Calculated properties

rev-vdW-DF2//r2SCAN+rVV10 gives the etch step (*O)3Si(OH) + HF(g) + H2O(g) → (*O)2SiF(OH) + *OH + H2O(g) (HF breaking the Si-O back bond, with H2O as the proton's relay) on (10-10) α-quartz SiO<sub>2</sub> bearing 7.6 vicinal OH groups per nm² (computational cell spanning 1.31 nm² in the surface plane) (remark: r2SCAN+rVV10 missed its lab check on barriers; a higher saddle may lie on the way) a ΔE‡ relative to the adsorbed reactants of 1.96 eV, a transition-state energy relative to the separated reactants of 0.61 eV and a reverse barrier from the adsorbed products of 0.67 eV.
RPBE//r2SCAN+rVV10 predicts that the etch step (*Si)(*SiH)2Si(CH3) + H2O(g) → (*Si)(*SiH)Si(CH3)(OH) + *SiH2 (H2O breaking the Si-Si chain bond) on H/Si(110) at a coverage of one H on every top-layer Si atom (computational cell spanning 1.25 nm² in the surface plane) (remark: r2SCAN+rVV10 missed its lab check on barriers) has a ΔE‡ relative to the adsorbed reactants of 2.67 eV, a transition-state energy relative to the separated reactants of 2.70 eV and a back-reaction barrier of 1.33 eV.
HSE06-D3(BJ)//r2SCAN+rVV10 gives the reaction Ge-H* + SiH(NMe2)3 → Ge-NMe2* + SiH2(NMe2)2 (ligand's swap with surface hydrogen) on 2×1-reconstructed Ge(100) with each dimer atom terminated by one H (cell cross-section 1.28 nm² parallel to the surface) (remark: not checked against measurements; a lower path may exist) a forward reaction barrier from the adsorbed state of 1.41 eV, a transition-state energy relative to the separated reactants of 0.69 eV, a reverse barrier from the adsorbed products of 0.76 eV and an overall kinetic barrier for reaction and desorption (largest cumulative climb between any state and a later one) of 1.41 eV.
HSE06-D3(BJ)//r2SCAN+rVV10 with a CCSD(T) cluster correction gives the reaction N-SiH2(NHtBu)* + NH2 → N-SiH2(NH2)* + NHtBu (ligand's substitution by a radical; following N-H* + SiH2(NHtBu)2 → N-SiH2(NHtBu)* + tBuNH2; the grafted Si is bonded to one NH of the surface) on β-Si<sub>3</sub>N<sub>4</sub>(0001) with 6.0 surface NH<sub>2</sub> and 6.0 surface NH species per square nanometre (cell cross-section 1.50 nm² parallel to the surface) (remark: not checked against measurements; a barrierless path may exist) an E<sub>a</sub> from the start of the path of 0.21 eV, a transition-state energy relative to the separated reactants of 0.01 eV, a reverse barrier from the adsorbed products of 0.55 eV and an overall kinetic barrier for reaction and desorption (largest cumulative climb between any state and a later one) of 0.37 eV.